formula  system  method  remark  core-level Cl 2p3/2 binding energy (from the vacuum level of the adsorbate-free surface, calibrated to one measured line) [eV]
α-Al2O3 (0001) (hydroxylated, bridging OH: 15.3 nm⁻²)  Cl atom (in ClH2Si; bonded to Si; accepting an H bond from O) of the adsorbed product of the step O-H* + SiH2Cl2 → O-SiH2Cl* + HCl, 0.73 nm⁻² coverage  PBEsol ΔSCF on r2SCAN+rVV10 geometries  its lab check passed, but had no case like this; the product may have lower forms  204.27